Simulation summary

According to MACE-MPA-0 (machine-learned potential), Y2InGaO6 (P-6m2) (at 12 GPa) has a volume of 12.8 Å³ per atom.
According to SevenNet-l3i5 (machine-learned potential), hexagonal ordered MnSe0.5Te0.5 (No. 187) (-3.6% uniaxial strain along [0001]) has a volume of 21.2 Å³ per atom.
At the GGA-PBE level, trigonal TiSi3C4 (No. 156) shows a hole mass (harmonic mean over directions) of 0.601 m_e.
At the r²SCAN level, cubic CdPtLi2 (No. 216) shows a bulk modulus of 73 GPa.
At the GGA-PBE level, orthorhombic AlIn2AsSb2 (No. 44) (-3% biaxial strain in the (001) plane) shows a volume of 30.9 Å³ per atom.
At the PET-OMat-S (machine-learned potential) level, Ag4AlVO6 (F222) shows a volume of 12.5 Å³ per atom.
At the MACE-MPA-0 (machine-learned potential) level, tetragonal TiSnPb2O6 (No. 99) (remark: without LO-TO splitting) shows a top optical phonon of 713 cm⁻¹.
According to r2SCAN+rVV10, monoclinic arsenious sulfide (As2S3) (No. 12) (remark: doubtful) has a mean electron mass of 0.34 electron masses.
According to GW (G₀W₀@PBE), rock-salt PbSe (Fm-3m) (-0.8% biaxial strain in the (001) plane) has a theoretical smallest direct gap of 0.730 eV. In the lab, unstrained PbSe (rocksalt, Fm-3m) shows a smallest direct gap of 0.29 eV (300 K).
According to PET-OMat-S+D3(BJ) (machine-learned potential), monoclinic Al6Se5S (No. 8) has a lowest optical phonon at the zone centre (negative if imaginary) of 43.28 cm⁻¹.
According to PBE+D3(BJ), tetragonal CdSnO2 (No. 99) (remark: doubtful) has a lattice constant c of 4.326 Å.
According to GGA-PBE, cubic SnTi3 (No. 221) (+1.5% uniaxial strain along [001], other dimensions held) (remark: without LO-TO splitting) has a top optical phonon of 236 cm⁻¹.